formula & case & functional & remark & N-N distance in the transition state (breaking bond) [Å] & magnitude of the transition state's imaginary frequency (rigid slab) [cm-1] & net Bader charge on the adsorbate in the transition state [e] & zero-point correction to the forward barrier [eV] \\
\hline
the reaction N2* → 2 N* on Mo(110) precovered with 5.3 CN per nm² & 1.12 nm² cell & rev-vdW-DF2 & the layer rearranges into a higher form than its reference, and a lower one may exist & 1.81 & 552 & -1.71 & -0.04 \\
N₂(ads) → 2 N(ads) on Ru(0001) covered with 5.9 NH nm⁻² & lateral cell area: 1.02 nm² & rev-vdW-DF2 & the barrier may be too high, as the path starts above the reactants' lowest state & 1.73 & 601 & -1.26 & -0.08 \\